Calculated properties

rhombohedral Al1 Ga3 Hf8 N4 (R-3m) by SCAN+rVV10 (remark: doubtful: it includes the strain energy of another functional's geometry) → energy of mixing from Hf2GaN and Hf2AlN in the R-3m structure 1.075 meV/atom